First-principles data

- Cr₂Ru (Fd3̄m), (211)-oriented surface: DFT-r2SCAN surface energy σ 2.5 J/m^2
- MnPt₄Cu₃ (I4/mmm), (114)-oriented surface: DFT-r2SCAN surface energy σ 1.7 J/m^2
- NaGe₃Te₄ (Cmmm), (010)-oriented surface, another cut: r2SCAN+rVV10 (remark: perhaps lowered by a distortion) surface energy σ 0.3 J/m^2
- Hf₄TaN₄ (I4/m), (100)-oriented surface: DFT-PBEsol surface energy σ 2.6 J/m^2
- Fe₂Co₃Si (P3̄m1), (101̄0)-oriented surface: DFT-r2SCAN surface energy σ 2.7 J/m^2
- CaCr₄C₄ (I4/m), (130)-oriented surface: DFT-r2SCAN surface energy σ 1.6 J/m^2
- NbWB₂ (Amm2), (001)-oriented surface: DFT-r2SCAN surface energy σ 3.0 J/m^2
- La₁₂Ni₆Ga (Im3̄), (321)-oriented surface, no spin: DFT-r2SCAN surface energy σ 0.9 J/m^2
- CaTe₂O₅ (P2₁/c), (011)-oriented surface: r2SCAN+rVV10 surface energy σ 0.5 J/m^2
- Zr₂TcAl (Fm3̄m), (311)-oriented surface: DFT-r2SCAN surface energy σ 1.9 J/m^2
- Rb₂GeS₃ (C2/m), (010)-oriented surface: DFT-r2SCAN surface energy σ 0.2 J/m^2
- Li₂SrSnTe₄ (I4̄2m), (110)-oriented surface: DFT-r2SCAN surface energy σ 0.3 J/m^2
- Ni₃RhGe₄ (Pm), (111̄)-oriented surface, no spin: DFT-r2SCAN surface energy σ 1.5 J/m^2
- Sr₂ScGaO₅ (Ima2), (010)-oriented surface: DFT-r2SCAN (remark: may be polar) surface energy σ 2.2 J/m^2
- A15 V3Ir (Pm-3n), (110) surface: r2SCAN+rVV10 surface energy σ 3.7 J/m^2
- Ce2NiGa10 (I4/mmm), (107) surface: DFT-r2SCAN surface energy σ 0.9 J/m^2
- scheelite LaNbO₄, (001)-oriented surface: DFT-r2SCAN surface energy σ 0.8 J/m^2
- TiFe₅ (Cmmm), (111)-oriented surface: DFT-r2SCAN surface energy σ 2.4 J/m^2
- 2H-NbS₂, (0001)-oriented surface: DFT-r2SCAN surface energy σ 0.1 J/m^2
- CaYIr₄ (F4̄3m), (100)-oriented surface: r2SCAN+rVV10 surface energy σ 2.3 J/m^2
- KCuZrS₃ (Cmcm), (010)-oriented surface: r2SCAN+rVV10 surface energy σ 0.5 J/m^2
- CaScPd2 (P4/mmm), (111) surface: DFT-r2SCAN surface energy σ 1.1 J/m^2
- Hf₃C₂Sb (P6₃/mmc), (0001)-oriented surface: DFT-r2SCAN surface energy σ 1.4 J/m^2
- Y₅Ge₃C (P6₃/mcm), (112̄2)-oriented surface: r2SCAN+rVV10 surface energy σ 1.3 J/m^2
- langasite-type Ca₃Ga₃NbSi₂O₁₄, (213̄1)-oriented surface: DFT-r2SCAN surface energy σ 1.2 J/m^2
- CdBeGe2N4 (I-4), (121) surface: DFT-r2SCAN (remark: may be polar) surface energy σ 1.8 J/m^2
- K₂ZrTe₃ (P2₁/m), (112̄)-oriented surface: DFT-r2SCAN surface energy σ 0.2 J/m^2
- TiPtZn₂ (Fm3̄m), (311)-oriented surface: DFT-r2SCAN surface energy σ 1.6 J/m^2
- FeGe2 (I4/mcm), (312) surface: DFT-r2SCAN surface energy σ 1.2 J/m^2
- Ti3Ni20B6 (Fm-3m), (111) surface, no spin: DFT-r2SCAN surface energy σ 2.4 J/m^2
- LiCuGa2Se4 (I-4), (101) surface: DFT-r2SCAN surface energy σ 0.5 J/m^2
- BaNd₂NiO₅ (Immm), (010)-oriented surface: DFT-r2SCAN surface energy σ 0.9 J/m^2